Computed values

The (10-11) surface of Ba2Pd3Ag14 in R-3m was studied in RPBE, where its E_ads(O) from RPBE equals 0.67 eV, its ΔE_CO* (RPBE) equals -1.11 eV and its ΔE(*O) − ΔE(*CO) (GGA-RPBE) equals 1.78 eV.